## glassy Ga2O3, Ga atom (bonded to 5 O; 3.57 Å from the defect) at an O vacancy holding one H (charge +1; as H on metal; the missing O was bonded to 3 Ga; nearest metals Ga at 1.6 Å, Ga at 2.8 Å, Ga at 3.0 Å, Ga at 3.1 Å and Ga at 3.3 Å)
LAK on r2SCAN geometries results
remark: such values missed their lab check; a learned potential made the glass
⁷¹Ga NMR quadrupolar coupling parameter C_Q: 10.9 MHz